According to LDA, SrCo2O3 (#65) has a density of states within about 0.2 eV of the Fermi level of 0.949 states/eV per atom and a spin polarisation near the Fermi level of -72.94 %.
At the N12-SX level, Mg2VO3 (Immm) shows a largest spin moment on one atom of 2.524 μB.
According to PBEsol, NaBaZnBi (#216) has a lowest optical phonon at the zone centre (negative if imaginary) of 59.63 cm⁻¹.
According to PBEsol, HfNbZn6 (#123) has a formation energy of -0.18 eV/atom.